First-principles data

Cs4PbCl6 (space group R-3c), -2.4% biaxial strain in the (11-20) plane, other dimensions held | PET-OMAD-S (machine-learned potential) | elastic strain energy 4.894 meV per atom | mean in-plane stress σ_∥ (positive = tensile) -0.957 GPa
anti-Ruddlesden-Popper Ca4Sb2O, +0.8% biaxial strain in the (001) plane | CHGNet 0.3.0 (machine-learned potential) | elastic strain energy 0.388 meV per atom | mean in-plane stress σ_∥ (positive = tensile) 0.314 GPa
anatase TiO2 (space group I41/amd), +2.4% uniaxial strain along [001], other dimensions held | Buckingham (force field) | elastic strain energy 4.106 meV per atom | uniaxial stress (tension positive) 4.770 GPa
Ba2CsAsCl2 (space group P-6m2), +1.5% uniaxial strain along [11-20] | GGA-PBE | elastic strain energy 0.712 meV per atom | uniaxial stress (tension positive) 0.411 GPa
shandite (Pb2Ni3S2), -1.5% biaxial strain in the (0001) plane | SCAN | elastic strain energy 2.741 meV per atom | mean in-plane stress σ_∥ (positive = tensile) -1.577 GPa
Hf2S2SeTe, atomically thin sheet, -1.2% biaxial strain in its plane | GGA-PBEsol | elastic strain energy 3.208 meV per atom | average in-plane stress (tensile positive) -0.963 N/m
SrIn2SbP (space group P63mc), +1.5% uniaxial strain along [0001], other dimensions held | rev-vdW-DF2 | elastic strain energy 1.595 meV per atom | uniaxial stress (tension positive) 1.103 GPa
wurtzite CdTe (space group P63mc), +1.6% biaxial strain in the (0001) plane, other dimensions held | r2SCAN+rVV10 | elastic strain energy 4.506 meV per atom | mean in-plane stress σ_∥ (positive = tensile) 1.437 GPa
ordered Fe3Ge0.5Si0.5 (space group P4/mmm), +2% biaxial strain in the (001) plane | SevenNet-0 (machine-learned potential) | elastic strain energy 3.846 meV per atom | mean in-plane stress σ_∥ (positive = tensile) 2.521 GPa
Ti2SnPb3O9 (space group Pmm2), +3.6% biaxial strain in the (010) plane | PET-OMat-S (machine-learned potential) | elastic strain energy 11.20 meV per atom | mean in-plane stress σ_∥ (positive = tensile) 3.247 GPa
NaCl-type LiH, +1% uniaxial strain along [111] | DFT-LDA | elastic strain energy 0.174 meV per atom | uniaxial stress (tension positive) 1.080 GPa
ordered Hg0.5Zn0.5S (space group R3m), -2.4% biaxial strain in the (11-20) plane, other dimensions held | Stillinger-Weber (force field) | elastic strain energy 17.16 meV per atom | mean in-plane stress σ_∥ (positive = tensile) -5.440 GPa